DFT results

At the vdW-DF2 level, V4O2HF7 [P1] shows a maximum spin magnetic moment on a single atom of 1.954 μ_B. At the TASK level, Na4NpO5 [I4/m] shows a maximum spin magnetic moment on a single atom of 1.414 μ_B. At the HISS level, a γ-MnO2(001) slab [C2/m] (15.0 Å thick film) (remark: not the ground state) shows a maximum spin magnetic moment on a single atom of 2.800 μ_B. According to PBEsol, a Fe2P2O7(010) slab [C2/m] (8.0 Å thick film) has a maximum spin magnetic moment on a single atom of 3.327 μ_B. According to LDA, MnSeO4 [Pnma] (remark: not the ground state) has a maximum spin magnetic moment on a single atom of 4.793 μ_B. Experiment gives MnSeO4 (Pnma) an ordered moment of 4.95 μB (β, ZnSO4 type, for Mn, 5 K, neutron diffraction). At the HSE12s level, Ca2RhF8 [C2/m] shows a maximum spin magnetic moment on a single atom of 0.693 μ_B. According to LDA, Rb2Cu2Mn2TeS3 [C2] (remark: not the ground state) has a maximum spin magnetic moment on a single atom of 4.339 μ_B. According to r2SCAN, a neutral Zn vacancy defect (Vac_Zn) (site 1 of 3) in CaZn3F8 [Cm] (36 atoms/cell) has a maximum spin magnetic moment on a single atom of 0.140 μ_B.